Calculated properties

ionizing collision of an electron with a free TiF$_{2}$(OH) molecule producing TiF(OH) + F⁺ + 2e; r2SCAN-D4//ωB97X-D3(BJ) (remark: not checked against measurements); thermochemical threshold energy at 0 K 23.99 eV
a free-standing (110) film of 6 cation layers cut from tetragonal (P42/nmc) HfO2, indexed on a 3.6 × 3.6 × 5.2 Å cell, with 2 HCl taken up on each face per 26 Å² cell; r2SCAN on r2SCAN+rVV10 geometries (remark: not checked against measurements; it may have no barrier to the lower form; only metastable); surface energy (mean of both faces, relative to the crystal and free HCl at 0 K) 0.04 J/m²; energy relative to the bulk monoclinic (P21/c) phase and free HCl at 0 K 159.8 meV per cation
gas-phase reaction MoCl4(NCMe)2 → MoCl3(NCMe)2 + Cl, NCMe: acetonitrile; a collision-limit estimate on r2SCAN-D4//PBE0-D3(BJ) (remark: not checked against measurements; a ground state's spin is unsure); log10 of an upper bound on the high-pressure rate constant in s⁻¹ (200 °C) -16.1; log10 of an upper bound on the high-pressure rate constant in s⁻¹ (300 °C) -10.3; log10 of an upper bound on the high-pressure rate constant in s⁻¹ (400 °C) -6.3
non-crystalline InGaZnO$_{4}$ formed by cooling at 3 kelvin per picosecond, O atom (neighbours Zn at 1.96 Å (which has 4 O), In at 2.04 Å (6 O), In at 2.09 Å (6 O); 2.54 Å from the defect) at interstitial H (charge -1; as H on metal; nearest metals Ga at 1.7 Å, Zn at 1.8 Å, Ga at 2.5 Å, In at 2.9 Å and In at 3.2 Å); HSE06 on r2SCAN geometries (remark: such values missed their lab check; a learned potential made the glass; usually not the lowest form at this charge); quadrupole coupling C_Q of ¹⁷O 4.65 MHz; field-gradient asymmetry η 0.34